When Os(0001) on top of TiO$_{2}$(001) (brookite type) is calculated with r2SCAN+rVV10 (remark: this method failed a lab check: a work of adhesion's change between two substrates), the work of separation is 1.48 J/m², the work of adhesion (at most twice the metal's surface energy) is 1.48 J/m² and the contact angle is 126 degrees.
When a-Be$_{0.8}$Al$_{0.2}$O$_{1.1}$ deposited on GaN is calculated with r2SCAN with hybrid band edges (remark: a learned potential made the glass; this method failed a lab check: barrier for electrons), the electron barrier is 3.024 eV.
We ran r2SCAN+rVV10 with HSE06 band edges on monolayer ZrSe2 on Os(0001) (remark: the sheet didn't stay whole; this method failed a lab check: a barrier's change between two contacts, against spectra) and found that its electron barrier is 0.448 eV and its hole barrier is 0.594 eV.
We ran r2SCAN+rVV10 on cubic Ca$_{3}$SnO(110)/GaSe(0001) [P6$_{3}$/mmc] and found that its work of separation is 0.47 J/m², its shortest distance across is 3.04 Å and its interface dipole is -1.58 eV.
When a crystalline Mo$_{3}$TaN$_{4}$ gate on a-ZrO$_{2}$, interfacial oxygen 2 nm⁻² is calculated with r2SCAN with HSE06 band edges (remark: a learned potential made the glass; doubtful), the hole barrier is 3.839 eV.
We ran r2SCAN with HSE06 band edges on a crystalline Zr$_{3}$HfN$_{4}$ gate on a-ZrO$_{2}$, interfacial oxygen 7 nm⁻² (remark: a learned potential made the glass; doubtful) and found that its hole barrier is 3.527 eV.
When hexagonal ZrB$_{2}$(11$\bar{2}$0)/tetragonal Ti$_{5}$Te$_{4}$(110) is calculated with r2SCAN+rVV10, the work of separation is 1.95 J/m², the shortest distance across is 2.29 Å and the contact potential is 0.34 eV.
We ran r2SCAN+rVV10 on La(001) on Nb2C(01−11) (anti-CdI2 structure) and found that its work of separation is 2.58 J/m², its work of adhesion (at most twice the metal's surface energy) is 1.68 J/m², its contact angle is 0 degrees and its spacing is 2.49 Å.
When orthorhombic YGe$_{3}$(010)/monoclinic Nb$_{6}$C$_{5}$(021) is calculated with r2SCAN+rVV10, the shortest distance across is 2.01 Å.
When hexagonal Ti$_{3}$Al(10$\bar{1}$0)/rhombohedral LiTaO$_{3}$(11$\bar{2}$0) is calculated with r2SCAN+rVV10 (remark: this method failed a lab check: work of separation), the work of separation is 2.77 J/m².
When a ScAs contact to CdTe(001) is calculated with r2SCAN meta-GGA, the interface energy is -0.04 J/m².
When rhombohedral CsICl$_{2}$(01$\bar{1}$2)/tetragonal CuAlTe$_{2}$(103) is calculated with r2SCAN+rVV10, the work of separation is 0.62 J/m², the shortest distance across is 2.15 Å and the interface dipole is 0.00 eV.